Computed values

Calculations on an Au-for-Ga substitution (Au_Ga) in hexagonal GaN (charge state +1, 3 unpaired electrons, free-carrier scattering neglected, defect concentration 1 × 10²⁰ cm⁻³, directionally averaged) with HSE06 (partly with r²SCAN force constants) + T-matrix and Boltzmann transport (remark: the same calculation in r2SCAN missed its lab check on dopants that give free carriers; the defect's scattering is probably a little low; leaves out scattering by the defect's spin or reorientation; from a small supercell, whose images affect the defect strongly) yield a phonon thermal conductivity degradation (T = 300 K) of 63 % and a defect contribution to the thermal resistivity at 300 K of 7.1 m K/kW.
Calculations on Zn on B's site in BN in F-43m (charge +1, 2 unpaired electrons, no free-carrier scattering, 1e20 defects/cm³) with PBEsol (partly with r²SCAN force constants) + T-matrix and Boltzmann transport (remark: the same calculation in r2SCAN missed its lab check on dopants that give free carriers; the defect's scattering is probably a little low; leaves out scattering by the defect's spin or reorientation; rough, as its spin state depends on the k-points) yield a phonon thermal conductivity degradation (T = 300 K) of 64 % and a defect contribution to the thermal resistivity at 300 K of 2.1 m K/kW.
Calculations on a Zn-for-Al substitution (Zn_Al) in wurtzite AlN (defect charge -1, conc. 1E20 cm-3, w/o free-carrier scattering, directional avg.) with r²SCAN + T-matrix and Boltzmann transport (remark: this method missed its lab check on dopants that give free carriers; the defect's scattering is probably a little low) yield a phonon thermal conductivity degradation (T = 300 K) of 52 % and a defect contribution to the thermal resistivity at 300 K of 3.1 m K/kW.
Calculations on the Si vacancy in 4H-SiC in P63mc (4H, hexagonal silicon site, +2 charge state, defect density 1e20 cm⁻³, electron-phonon scattering neglected, isotropic average) with r²SCAN + T-matrix and Boltzmann transport (remark: this method missed its lab check on dopants that give free carriers; the defect's scattering is probably a little low; the change in the bonds probably reaches beyond the atoms calculated; a lower structure may have been missed; this charge state may not be the stable one; sensitive to a small gap between the defect's levels) yield a phonon thermal conductivity degradation (T = 300 K) of 67 % and a defect contribution to the thermal resistivity at 300 K of 4.8 m K/kW.
Calculations on K on C's site in C in Fd-3m (charge +1, 2 unpaired electrons, no free-carrier scattering, 1e20 defects/cm³) with r²SCAN + T-matrix and Boltzmann transport (remark: this method missed its lab check on dopants that give free carriers; leaves out scattering by the defect's spin or reorientation) yield a phonon thermal conductivity degradation (T = 300 K) of 76 % and a defect contribution to the thermal resistivity at 300 K of 1.4 m K/kW.
Calculations on a Ge-for-Zn substitution (Ge_Zn) in rhombohedral GaInZnO4 in R3m (ordered structure, charge state +2, phonon-carrier scattering neglected, defect concentration 1×10²⁰ cm⁻³, directionally averaged) with r²SCAN + T-matrix and Boltzmann transport (remark: this method missed its lab check on dopants that give free carriers; the defect's scattering is probably a little low; the real, disordered material conducts heat much less well; probably a little high, from the phonon mesh) yield a phonon thermal conductivity degradation (T = 300 K) of 16 % and a defect contribution to the thermal resistivity at 300 K of 7.4 m K/kW.
With PBEsol (partly with r²SCAN force constants) + T-matrix and Boltzmann transport, we obtain for Mo at an interstitial site (Mo_i) in cubic GaAs (charge state 0, 1×10²⁰ defects per cm³) (remark: the same calculation in r2SCAN missed its lab check; from a small supercell, whose images affect the defect strongly; the force constants are rough) a phonon thermal conductivity degradation (T = 300 K) of 50 % and a defect contribution to the thermal resistivity at 300 K of 27 m K/kW.
Calculations on a Bi-on-Al substitution in alpha-Al2O3 in R-3c (charge state 0, defect concentration 1×10²⁰ cm⁻³, orientational average) with HSE06 (partly with r²SCAN force constants) + T-matrix and Boltzmann transport (remark: the same calculation in r2SCAN missed its lab check; may not be converged in the phonon mesh) yield a phonon thermal conductivity degradation (T = 300 K) of 37 % and a defect contribution to the thermal resistivity at 300 K of 16 m K/kW.